Calculated properties

Crystal  Symmetry  Case  Theory  Remark  Result
ordered Ga0.6Al0.4Sb  C2  (100) surface, 19.4 Å slab  PBEsol  -  electron affinity 4.21 eV
magnesium telluride (MgTe)  P4_2/mnm  (100) surface, 7.8 Å slab  r²SCAN  -  electron affinity 2.90 eV
intermetallic Fe2ZnAl  I-4m2  (100) surface, 3.6 Å slab  r²SCAN+rVV10  doubtful  spin polarisation near the Fermi level -37.77 %
Hf4SiN3  P6_3/mmc  point defect C(N) (site 1 of 2), site fraction 1/18  HSE06  doubtful: the k-mesh, or the interpolation on it, may be too coarse  density of states within about 0.4 eV of the Fermi level 0.298 states/eV per atom
monteponite (CdO)  -  point defect Li(i)⁰, in the oxygen-rich limit, using a cell of 32 atoms  LDA  doubtful: it includes the strain energy of another functional's geometry  formation energy -0.89 eV
zinc molybdenum oxide (ZnMoO4)  P2_1/c  -  HSE06  -  shortest distance between two atoms 1.746 Å
Ga12Al6O2N13As3  P3  two widely spaced dopants  PBEsol  doubtful: the cells may differ in a second way, such as a distortion that only some of them made, so their differences needn't come from the stated change  interaction energy of the pair (negative for attraction) -1.988 eV
ordered In0.4Ga0.4Al0.2N  C2  -  MS1  -  hole mass (harmonic mean over directions) 0.337 m_e